First-principles data

r2SCAN meta-GGA run on Y5O4F7 (Aea2) finished: avg. Bader vol. (Y) = 12.1 Å³, avg. Bader vol. (O) = 14.1 Å³, avg. Bader vol. (F) = 12.9 Å³
r2SCAN meta-GGA run on Ta4NbMn5 (P4/mmm) finished: avg. Bader vol. (Ta) = 14.5 Å³, avg. Bader vol. (Nb) = 14.1 Å³, avg. Bader vol. (Mn) = 13.8 Å³